Computed values

At the HISS level, a trivalent germanium defect bonded to three oxygen atoms near the boundary between nitrided GeO2 and (001) germanium (5.1 Å into the amorphous GeO2 from interface 1, total charge +1, reaction: Ge-H + H on an anion → bare Ge + H2) (remark: one path at one site in one model; not checked against measurements) shows an energy of the initial state with respect to a lone neutral dangling bond, a free H2 molecule and a hole at the Ge VBM of -1.32 eV.
At the r²SCAN level, a Si dangling bond (backed by two O and one Ge) near the interface of SiO2 on Ge(001) (1.1 Å into the amorphous SiO2 from interface 2, total charge +1, reaction: Si-H + H in a bond of the channel → bare Si + H2) (remark: one path at one site in one model; the bonds that change differ from those named; the same calculation in HSE06 missed its lab check) shows an energy of the initial state with respect to a lone neutral dangling bond, a free H2 molecule and a hole at the Ge VBM of -0.59 eV and an energy of the final state with respect to the bare neutral dangling bond, a free H2 molecule and a hole at the germanium valence band maximum of -1.04 eV.
According to r²SCAN, a Ge dangling bond back-bonded to three Ge atoms near the Al2O3/Ge(001) interface (0.6 Å into the Ge from interface 2, the lower (001) face of Ge against Al2O3, total charge +1, reaction: Ge-H + H in a bond of the channel → bare Ge + H2) (remark: one path at one site in one model; an end point may not be fully relaxed; the path dips below its start; the reactants have a lower arrangement; not checked against measurements) has an energy of the initial state with respect to a lone neutral dangling bond, a free H2 molecule and a hole at the Ge VBM of 0.69 eV.